DFT results

## gaseous Mg(dmap)2, dmap: 1-dimethylamino-2-propoxo
PBE0-D3(BJ) results
central-atom-to-ligand Mg-O distance: 1.879 angstrom
central-atom-to-ligand Mg-N distance: 2.172 angstrom
central Mg atomic charge from intrinsic atomic orbitals: 1.64 e
QTAIM atomic charge q(Mg) at the central atom: 1.73 e

## gaseous Mg(acac)2(NMe3), acac: acetylacetonato
PBE0-D3(BJ) results
central-atom-to-ligand Mg-O distance: 2.000 angstrom
central-atom-to-ligand Mg-N distance: 2.207 angstrom
central Mg atomic charge from intrinsic atomic orbitals: 1.64 e
QTAIM atomic charge q(Mg) at the central atom: 1.76 e

## gaseous Mg(O2CH), name: (formato)magnesium
ωB97X-D3(BJ) results
center-to-ligand Mg-O separation: 2.057 angstrom
O–Mg–O interatomic angle: 65 °

## gaseous Mg(OH)(OEt), name: ethoxo(hydroxo)magnesium
ωB97X-D3(BJ) results
center-to-ligand Mg-O separation: 1.769 angstrom
O–Mg–O interatomic angle: 179 °

## gaseous Mg(OEt)2⁻, doublet, anion of: diethoxomagnesium
ωB97X-D3(BJ) results
center-to-ligand Mg-O separation: 1.876 angstrom
O–Mg–O interatomic angle: 119 °

## gaseous Mg(OMe), name: methoxomagnesium
ωB97X-D3(BJ) results
R_Mg–O: 1.774 angstrom

## gaseous Mg(thd), name: (2,2,6,6-tetramethyl-3,5-heptanedionato)magnesium
ωB97X-D3(BJ) results
center-to-ligand Mg-O separation: 1.955 angstrom
O–Mg–O interatomic angle: 90 °

## gaseous Mg(OH)2⁺, doublet, cation of: dihydroxomagnesium
ωB97X-D3(BJ) results
center-to-ligand Mg-O separation: 1.835 angstrom
O–Mg–O interatomic angle: 79 °